- Hf<sub>2</sub>B<sub>2</sub>Bi (space group P-6m2, hexagonal): r2SCAN bulk modulus 150 GPa
- Ni<sub>2</sub>ZnO<sub>3</sub> (space group P-3m1, trigonal): r2SCAN bulk modulus 209 GPa
- ZrBiSrCs<sub>3</sub>Te<sub>3</sub> (space group P-1, triclinic): r2SCAN bulk modulus 16 GPa
- CsTaW<sub>6</sub>SbO<sub>26</sub>N (space group P1, triclinic): r2SCAN+U bulk modulus 114 GPa